DFT results

1. InGaZnO₄ (amorphous), Ga atom (neighbours O at 1.89, 1.90, 1.93 and 1.94 Å; H at 1.76 Å; nearest metal Zn at 2.81 Å; 1.76 Å from the defect) at interstitial H (charge -1; as H on metal; nearest metals Ga at 1.8 Å, In at 2.0 Å, Ga at 2.9 Å, In at 2.9 Å and In at 3.0 Å): r2SCAN ΔSCF (remark: not checked against measurements; a learned potential made the glass; usually not the lowest form at this charge; without the cell's charged background, about 0.2 eV higher per unit of positive charge) Ga 2p core-level binding energy shift relative to the Ga average in the defect-free film -0.02 eV
2. Ga₂O₃ (amorphous), Ga atom (neighbours O at 1.85, 1.89 and 1.93 Å; H at 1.69 and 1.81 Å; nearest metal Ga at 3.15 Å; 1.57 Å from the defect) at an O vacancy holding two H (charge 0; as two H on metals; the missing O was bonded to 3 Ga; nearest metals Ga at 1.6 Å, Ga at 1.8 Å, Ga at 2.7 Å, Ga at 2.8 Å and Ga at 3.4 Å): LAK ΔSCF on r2SCAN geometries (remark: not checked against measurements; a learned potential made the glass) Ga 2p core-level binding energy shift relative to the Ga average in the defect-free film 0.02 eV